Calculated properties

Crystal & Space group & Case & Functional & Remark & Ionization potential [eV] \\
\hline
Au₅BiS₄ & No. 2 & (100)-oriented surface, film 8.1 angstroms in thickness & GGA-PBEsol & - & 5.29 \\
BeZnSn₂As₄ & No. 82 & (100)-oriented surface, film 14.3 angstroms in thickness & LDA & - & 4.96 \\
Bi2SSeI2 & Pm & sheet, 3 layers & HSE06+D3 & doubtful & 6.31 \\
FrLuS₂ & - & thin film exposing the (112̄0) face, thickness: approx. 8 Å, indexing: ordered cell, substitution: Rb for outermost Fr & SG4 & - & 4.23 \\
ZrPtSe₂Te₂ & No. 8 & 2D sheet, thickness of 2 layers & LDA & doubtful & 5.12 \\
CaZrNi2Sb2 & R3m & (11-20) surface, 4.3 Å film & HSE06 & - & 3.79 \\
La₂O₃ & No. 167 & (0001)-oriented surface, film 5.1 angstroms in thickness & PBEsol+D3(BJ) & - & 3.27 \\
BeZnS₂ & - & thin film exposing the (010) face, t_film ≈ 12 Å, surface ∥ parent {10-10}_hex, Te replacing the outermost S & HSEsol & - & 4.81 \\
HfPtS3Se & - & P substituting for Se in a sheet, 25% P & GGA-PBEsol & doubtful & 6.00 \\
Mg2Cd3S3Te2 & R3m & (11-20) surface, 4.3 Å film & r²SCAN & - & 6.16 \\
cotunnite-type MnF₂ & No. 62 & (001)-oriented surface, film 3.4 angstroms in thickness & vdW-DF2 & not the ground state & 5.95 \\
Mg₄CdTe₅ & No. 160 & (112̄0)-oriented surface, film 6.8 angstroms in thickness & HLE16 & - & 6.79 \\
In2AlAs2Sb & I-4m2 & (100) surface, 4.3 Å film & r²SCAN & - & 4.97 \\
UBi2O6 & P-3m1 & (11-20) surface, 5.8 Å film & HSE06 & - & 6.13 \\
LaPTe & - & (010) film, about 8 Å thick (on the ordered crystal's own axes), with Se for the outermost Te & GGA-PBEsol & - & 4.08 \\
Cd₄SnS₄Se & No. 160 & (112̄0)-oriented surface, film 3.9 angstroms in thickness & HSE06 & - & 6.33 \\
Cd₄HgS₄Te & No. 44 & (100)-oriented surface, film 6.4 angstroms in thickness & r²SCAN & - & 5.36 \\
TlSe-type TlInTe2 & I4/mcm & (101) surface, 5.4 Å film & GGA-PBEsol & - & 4.92 \\
monoclinic Lu2O3 & C2/m & (100) surface, 17.9 Å film & r²SCAN+D3(BJ)-ATM & - & 5.48 \\
K₂AgAuTe₂ & No. 187 & (112̄0)-oriented surface, film 4.7 angstroms in thickness & WC & - & 3.77 \\
Hg₂SSe & No. 122 & (110)-oriented surface, film 8.5 angstroms in thickness & r²SCAN & - & 5.64 \\
Sr2SiO4 & Fddd & (010) surface, 5.1 Å film & HSE06 & - & 6.02 \\
Al₄P₃As & No. 156 & (112̄0)-oriented surface, film 5.8 angstroms in thickness & GGA-PBEsol & - & 5.66 \\
In₅PAs₂Sb₂ & No. 119 & (100)-oriented surface, film 8.8 angstroms in thickness & LDA & - & 4.73 \\
InAl₄P₂As₃ & No. 44 & (100)-oriented surface, film 6.0 angstroms in thickness & r²SCAN & - & 5.32 \\
Bi₃AsTe₃ & No. 11 & (010)-oriented surface, film 4.3 angstroms in thickness & LDA & - & 4.85 \\
Ag₂PdO₂ & No. 12 & (110)-oriented surface, film 5.6 angstroms in thickness & r²SCAN+rVV10 & - & 5.54 \\
CmCl₃ & No. 176 & (0001)-oriented surface, film 4.1 angstroms in thickness & optPBE-vdW & - & 7.47 \\
TeSe2 & - & P substituting for Se in a sheet, 1 in 24 & HSE06 & - & 5.91 \\
MgCd₄S₅ & No. 160 & (112̄0)-oriented surface, film 6.2 angstroms in thickness & r²SCAN & - & 6.16 \\
TaAsO₅ & No. 85 & (100)-oriented surface, film 16.6 angstroms in thickness & r²SCAN & - & 8.10 \\
barytocalcite BaCaC₂O₆ & - & (010)-oriented surface, film 10.4 angstroms in thickness & HSE06 & - & 7.22 \\